In₂RuAlO₆ [R3̄, rhombohedral] by MACE-MPA-0 (machine-learned potential) => arithmetic mean of the Voigt and Reuss shear moduli 60.92 GPa, Hill Young's modulus EH 161.0 GPa, C11 290.9 GPa, C12 154.1 GPa, C13 90.56 GPa, C33 173.4 GPa
Sc₂CF₂ [P3̄m1, trigonal] by r2SCAN+rVV10 => arithmetic mean of the Voigt and Reuss shear moduli 63.96 GPa, Hill Young's modulus EH 154.8 GPa, C11 282.1 GPa, C12 82.06 GPa, C13 71.34 GPa
Ti₅VAlC₃ [R3m, rhombohedral] by PET-OMat-S (machine-learned potential) => arithmetic mean of the Voigt and Reuss shear moduli 81.64 GPa, Hill Young's modulus EH 206.8 GPa, C11 299.4 GPa, C12 94.61 GPa, C13 69.56 GPa, C33 266.9 GPa
FePtPdNi₅ [P4/mmm, tetragonal] by PET-OMat-S (machine-learned potential) => arithmetic mean of the Voigt and Reuss shear moduli 83.28 GPa, Hill Young's modulus EH 218.2 GPa, C11 273.0 GPa, C12 151.0 GPa, C13 158.9 GPa, C33 239.7 GPa
ordered Mg₀.₂Cd₀.₄Zn₀.₄O [I4̄m2, tetragonal] by MACE-MPA-0 (machine-learned potential) => arithmetic mean of the Voigt and Reuss shear moduli 29.97 GPa, Hill Young's modulus EH 82.17 GPa, C11 163.5 GPa, C12 57.51 GPa, C13 95.94 GPa, C33 129.2 GPa
ordered Mg₀.₄Hg₀.₆Se [I4̄m2, tetragonal] by DFT-PBEsol => arithmetic mean of the Voigt and Reuss shear moduli 14.39 GPa, Hill Young's modulus EH 39.34 GPa, C11 75.81 GPa, C12 31.72 GPa, C13 43.56 GPa
Sn₃ZnTe₄ [R3̄m, rhombohedral] by PET-MAD-S 1.6 (machine-learned potential) => arithmetic mean of the Voigt and Reuss shear moduli 11.53 GPa, Hill Young's modulus EH 31.66 GPa, C11 51.69 GPa, C12 39.79 GPa, C13 30.55 GPa, C33 66.87 GPa
Zr₂MoGe₆ [C222, orthorhombic] by PET-OMat-S (machine-learned potential) => arithmetic mean of the Voigt and Reuss shear moduli 84.08 GPa, Hill Young's modulus EH 205.8 GPa, Poisson's ratio from the Hill-averaged bulk and shear moduli 0.224, longitudinal wave velocity of the polycrystalline aggregate 5.572 km/s, transverse acoustic velocity vT in polycrystalline form 3.323 km/s, Debye temperature ΘD from the average sound velocity 423.4 K
AuLi4 [I4/m] by SevenNet-l3i5 (machine-learned potential) => arithmetic mean of the Voigt and Reuss shear moduli 8.86 GPa, Hill Young's modulus EH 23.86 GPa, C11 37.29 GPa, C12 16.53 GPa, C13 21.23 GPa, C33 43.16 GPa
Ru4CoAl3 [P4/mmm] by MACE-MPA-0 (machine-learned potential) (remark: not the ground state) => arithmetic mean of the Voigt and Reuss shear moduli 117.3 GPa, Hill Young's modulus EH 297.5 GPa, max. Γ phonon freq. (computed cell) 295.8 cm⁻¹, Poisson's ratio from the Hill-averaged bulk and shear moduli 0.268, longitudinal wave velocity of the polycrystalline aggregate 6.612 km/s, transverse acoustic velocity vT in polycrystalline form 3.722 km/s
K2NaFeBr6 [Fm-3m] by PET-OMat-S (machine-learned potential) (remark: not the ground state) => arithmetic mean of the Voigt and Reuss shear moduli 7.41 GPa, Hill Young's modulus EH 19.80 GPa, C11 35.27 GPa, C12 12.66 GPa, C44 5.55 GPa, Poisson's ratio from the Hill-averaged bulk and shear moduli 0.337
ordered In₀.₂₅Al₀.₇₅P₀.₇₅As₀.₂₅ [P3m1, trigonal], on the lattice of GaAl3P3As by MACE-MPA-0 (machine-learned potential) => arithmetic mean of the Voigt and Reuss shear moduli 35.88 GPa, Hill Young's modulus EH 96.46 GPa, C11 155.2 GPa, C12 87.79 GPa, C13 65.09 GPa, C33 182.7 GPa
ordered Sc₀.₁₂₅Al₀.₇₅Ga₀.₁₂₅N [P3m1, trigonal] by DFT-PBEsol => arithmetic mean of the Voigt and Reuss shear moduli 91.66 GPa, Hill Young's modulus EH 236.9 GPa, C11 344.3 GPa, C12 127.0 GPa, C13 109.8 GPa
ordered Mg₀.₄Cd₀.₆Se₀.₆Te₀.₄ [R3m, rhombohedral] by PET-MAD-S 1.6+D3(BJ) (machine-learned potential) => arithmetic mean of the Voigt and Reuss shear moduli 15.49 GPa, Hill Young's modulus EH 41.64 GPa, C11 69.23 GPa, C12 33.99 GPa, C13 29.88 GPa, C33 75.24 GPa
Ba₇ScBi₂O₂ [I4/mmm, tetragonal] by MACE-MPA-0 (machine-learned potential) => arithmetic mean of the Voigt and Reuss shear moduli 11.79 GPa, Hill Young's modulus EH 29.35 GPa, C11 43.02 GPa, C12 15.93 GPa, C13 10.89 GPa, C33 22.24 GPa
Fe2Co3Ni4 [C2/m] by SevenNet-0 (machine-learned potential) => arithmetic mean of the Voigt and Reuss shear moduli 48.71 GPa, Hill Young's modulus EH 131.4 GPa, Poisson's ratio from the Hill-averaged bulk and shear moduli 0.349, longitudinal wave velocity of the polycrystalline aggregate 4.893 km/s, transverse acoustic velocity vT in polycrystalline form 2.358 km/s, Debye temperature ΘD from the average sound velocity 354.6 K
BaMnFeP2O8 [R3] by CHGNet 0.3.0 (machine-learned potential) (remark: not the ground state) => arithmetic mean of the Voigt and Reuss shear moduli 20.21 GPa, Hill Young's modulus EH 52.69 GPa, C11 102.6 GPa, C12 56.30 GPa, C13 27.07 GPa, C33 40.24 GPa
Cu₂ZnSnS₂Se₂ [Fmm2, orthorhombic] by DFT-r2SCAN => arithmetic mean of the Voigt and Reuss shear moduli 29.03 GPa, Hill Young's modulus EH 76.57 GPa, Poisson's ratio from the Hill-averaged bulk and shear moduli 0.319, longitudinal wave velocity of the polycrystalline aggregate 4.591 km/s, transverse acoustic velocity vT in polycrystalline form 2.369 km/s, Debye temperature ΘD from the average sound velocity 284.5 K
SrHfTeO₆ [P312, trigonal], on the lattice of SrPtTeO6 by SevenNet-l3i5 (machine-learned potential) => arithmetic mean of the Voigt and Reuss shear moduli 40.34 GPa, Hill Young's modulus EH 106.7 GPa, C11 209.7 GPa, C12 117.6 GPa, C13 57.77 GPa, C33 104.0 GPa
WTi₂O₆ [C2, monoclinic] by MACE-MPA-0 (machine-learned potential) (remark: doubtful: it relaxed to a cell whose proportions differ from the given one's by over 8%) => arithmetic mean of the Voigt and Reuss shear moduli 9.39 GPa, Hill Young's modulus EH 26.31 GPa, Poisson's ratio from the Hill-averaged bulk and shear moduli 0.401, longitudinal wave velocity of the polycrystalline aggregate 4.153 km/s, transverse acoustic velocity vT in polycrystalline form 1.689 km/s, Debye temperature ΘD from the average sound velocity 206.2 K
ordered Mg₀.₂₅Cd₀.₂₅Zn₀.₅Se [I4̄2m, tetragonal] by DFT-r2SCAN => arithmetic mean of the Voigt and Reuss shear moduli 21.87 GPa, Hill Young's modulus EH 58.23 GPa, C11 73.54 GPa, C12 48.40 GPa, C13 48.75 GPa
Zn6LaSc [P4/mmm] by PET-OMAD-S (machine-learned potential) => arithmetic mean of the Voigt and Reuss shear moduli 18.57 GPa, Hill Young's modulus EH 51.26 GPa, C11 96.85 GPa, C12 57.58 GPa, C13 58.29 GPa, C33 99.63 GPa
NbCuAl [Imma] by DFT-PBEsol => arithmetic mean of the Voigt and Reuss shear moduli 103.7 GPa, Hill Young's modulus EH 258.8 GPa, Poisson's ratio from the Hill-averaged bulk and shear moduli 0.248, longitudinal wave velocity of the polycrystalline aggregate 6.599 km/s, transverse acoustic velocity vT in polycrystalline form 3.818 km/s, Debye temperature ΘD from the average sound velocity 520.1 K
Pt₂Li₃ [I4/mmm, tetragonal] by MACE-MPA-0 (machine-learned potential) (remark: doubtful: it relaxed to a cell whose proportions differ from the given one's by over 8%) => arithmetic mean of the Voigt and Reuss shear moduli 31.99 GPa, Hill Young's modulus EH 80.60 GPa, C11 156.6 GPa, C12 23.66 GPa, C13 42.62 GPa, C33 48.12 GPa
hafnium(IV) selenide [Pnma, orthorhombic] by optPBE-vdW => arithmetic mean of the Voigt and Reuss shear moduli 23.73 GPa, Hill Young's modulus EH 64.62 GPa, Poisson's ratio from the Hill-averaged bulk and shear moduli 0.361, longitudinal wave velocity of the polycrystalline aggregate 3.536 km/s, transverse acoustic velocity vT in polycrystalline form 1.648 km/s
Ta₄AlSn [I422, tetragonal] by PET-OMAD-S (machine-learned potential) => arithmetic mean of the Voigt and Reuss shear moduli 68.65 GPa, Hill Young's modulus EH 181.8 GPa, C11 238.7 GPa, C12 165.0 GPa, C13 117.1 GPa, C33 271.1 GPa
ScPt2Cd [P4/mmm] by MACE-MPA-0 (machine-learned potential) => arithmetic mean of the Voigt and Reuss shear moduli 44.95 GPa, Hill Young's modulus EH 121.5 GPa, C11 162.8 GPa, C12 141.1 GPa, C13 103.8 GPa, C33 200.8 GPa
ZnSnCl₆ [R3̄, rhombohedral] by DFT-PBEsol => arithmetic mean of the Voigt and Reuss shear moduli 18.22 GPa, Hill Young's modulus EH 45.31 GPa, C11 46.08 GPa, C12 11.70 GPa, C13 22.53 GPa
Ca₄N₂Se [Cmcm, orthorhombic] by SevenNet-0 (machine-learned potential) => arithmetic mean of the Voigt and Reuss shear moduli 32.17 GPa, Hill Young's modulus EH 81.79 GPa, Poisson's ratio from the Hill-averaged bulk and shear moduli 0.271, longitudinal wave velocity of the polycrystalline aggregate 5.702 km/s, transverse acoustic velocity vT in polycrystalline form 3.196 km/s, Debye temperature ΘD from the average sound velocity 389.3 K
LiO₂I [Cmcm, orthorhombic] by DFT (LDA) (remark: doubtful: it relaxed to a cell whose proportions differ from the given one's by over 8%) => arithmetic mean of the Voigt and Reuss shear moduli 29.06 GPa, Hill Young's modulus EH 74.65 GPa, Poisson's ratio from the Hill-averaged bulk and shear moduli 0.284
SrPtAl₂ [P2₁/m, monoclinic], on the lattice of SrFeAl2 by PET-OMat-S (machine-learned potential) => arithmetic mean of the Voigt and Reuss shear moduli 38.31 GPa, Hill Young's modulus EH 99.10 GPa, Poisson's ratio from the Hill-averaged bulk and shear moduli 0.293, longitudinal wave velocity of the polycrystalline aggregate 4.474 km/s, transverse acoustic velocity vT in polycrystalline form 2.420 km/s, Debye temperature ΘD from the average sound velocity 289.8 K
SrPbZn₂O₂S₂ [P3m1, trigonal] by rev-vdW-DF2 => arithmetic mean of the Voigt and Reuss shear moduli 29.58 GPa, Hill Young's modulus EH 77.66 GPa, C11 112.8 GPa, C12 53.00 GPa, C13 49.07 GPa